First-principles data

Formula, Symmetry, observed, Method, Result
ZnSi₇AsP, No. 160, -, DFT (r2SCAN), density 3.00 g cm⁻³; ΔE vs. competing phases 58 meV per atom; cohesive energy (E_coh) 4.12 eV per atom; DOS(EF) 0.14 per eV per atom
Sc₂Rh₃Ir, No. 194, -, DFT (r2SCAN), density 10.09 g cm⁻³; ΔE vs. competing phases 36 meV per atom; cohesive energy (E_coh) 6.02 eV per atom; DOS(EF) 0.31 per eV per atom
RhSeI, No. 186, -, vdW-DF3-opt2, density 7.06 g cm⁻³; ΔE vs. competing phases 59 meV per atom; DOS(EF) 0.07 per eV per atom
CsPbZrF7, Cmc21, -, DFT (r2SCAN), density 4.95 g cm⁻³; cohesive energy (E_coh) 4.98 eV per atom
Sc₃RuOs₂P₃, No. 38, -, DFT (r2SCAN), density 8.76 g cm⁻³; ΔE vs. competing phases 25 meV per atom; cohesive energy (E_coh) 6.13 eV per atom; DOS(EF) 0.31 per eV per atom
ReIr, No. 51, -, DFT-PBE, density 21.58 g cm⁻³; ΔE vs. competing phases -109 meV per atom; cohesive energy (E_coh) 7.88 eV per atom; DOS(EF) 0.52 per eV per atom
VAs₂ (vanadium diarsenide), No. 12, -, DFT (r2SCAN), density 6.94 g cm⁻³; ΔE vs. competing phases 7 meV per atom; cohesive energy (E_coh) 3.90 eV per atom; DOS(EF) 0.13 per eV per atom
CsAu₄Sn₂, No. 42, -, DFT (r2SCAN), density 10.10 g cm⁻³; cohesive energy (E_coh) 3.16 eV per atom; DOS(EF) 0.379 per eV per atom
NaAgSc₂O₄, No. 194, -, DFT (r2SCAN), density 4.66 g cm⁻³; ΔE vs. competing phases 1 meV per atom; cohesive energy (E_coh) 5.73 eV per atom
GaAlTe₅, No. 82, -, r²SCAN+rVV10, density 5.50 g cm⁻³; ΔE vs. competing phases 1 meV per atom; cohesive energy (E_coh) 3.09 eV per atom
MgAl4As4, P-3m1, -, DFT (r2SCAN), density 3.60 g cm⁻³; ΔE vs. competing phases 108 meV per atom; cohesive energy (E_coh) 3.57 eV per atom
CsPb₂F₅, No. 140, -, DFT (r2SCAN), density 6.47 g cm⁻³; ΔE vs. competing phases 42 meV per atom; cohesive energy (E_coh) 3.95 eV per atom
YMgNi, No. 63, -, DFT-PBE, density 4.43 g cm⁻³; ΔE vs. competing phases -6 meV per atom; cohesive energy (E_coh) 3.81 eV per atom; DOS(EF) 0.69 per eV per atom
Li₂Ni₂O₃, No. 166, -, DFT (r2SCAN), density 5.03 g cm⁻³; ΔE vs. competing phases 29 meV per atom; cohesive energy (E_coh) 4.50 eV per atom
V₂CN, No. 166, -, r²SCAN+rVV10, density 6.05 g cm⁻³; ΔE vs. competing phases 113 meV per atom; cohesive energy (E_coh) 6.51 eV per atom; DOS(EF) 0.44 per eV per atom
Eu₂Pd₄As₃, No. 119, -, DFT (r2SCAN), density 8.70 g cm⁻³; ΔE vs. competing phases 0 meV per atom; cohesive energy (E_coh) 4.20 eV per atom; DOS(EF) 0.66 per eV per atom
Cs₂Li₂Pt₃Ga₄, No. 164, -, DFT-PBE, density 6.63 g cm⁻³; ΔE vs. competing phases 10 meV per atom; cohesive energy (E_coh) 3.40 eV per atom; DOS(EF) 0.46 per eV per atom
ZrTe₂Se, No. 11, -, rev-vdW-DF2, density 6.41 g cm⁻³; ΔE vs. competing phases 43 meV per atom; DOS(EF) 0.26 per eV per atom
SmRuSi, No. 129, -, DFT (r2SCAN), density 7.72 g cm⁻³; ΔE vs. competing phases -31 meV per atom; DOS(EF) 0.75 per eV per atom
Be2SiO4, I-42d, "Be2SiO4 (phenazite, R-3): density 3 g/cm³ (298 K)", DFT-PBEsol, density 3.21 g cm⁻³
PdV₂Se₆, No. 12, -, r²SCAN+rVV10, density 6.21 g cm⁻³; ΔE vs. competing phases 50 meV per atom; cohesive energy (E_coh) 4.02 eV per atom; DOS(EF) 0.25 per eV per atom
LaRuGe, No. 63, -, DFT (r2SCAN), density 7.79 g cm⁻³; ΔE vs. competing phases 71 meV per atom; cohesive energy (E_coh) 5.37 eV per atom; DOS(EF) 0.75 per eV per atom
HfTaAl₆, No. 123, -, DFT (r2SCAN), density 6.63 g cm⁻³; ΔE vs. competing phases 8 meV per atom; cohesive energy (E_coh) 4.88 eV per atom; DOS(EF) 0.20 per eV per atom
CsBaPt4, F-43m, -, DFT-PBE, density 13.28 g cm⁻³; ΔE vs. competing phases 77 meV per atom; cohesive energy (E_coh) 4.51 eV per atom; DOS(EF) 0.34 per eV per atom